Simulation summary

Task: estimate the r2SCAN meta-GGA result for AlY2LiB8 (Amm2).
Answer: compression modulus 171 GPa

Q: What does r2SCAN+rVV10 give for TaCs3Te2S2 (Pnma)?
A: The compression modulus is 15 GPa.

Task: estimate the r2SCAN+rVV10 result for ZrCu3TeI5 (P3_1).
Answer: shear modulus μ 11 GPa and Young's modulus (Y) 29 GPa

Q: What does r2SCAN meta-GGA give for the (101) surface of Sc2Mo2C3 (C2/m)?
A: The surface energy is 2.2 J m-2.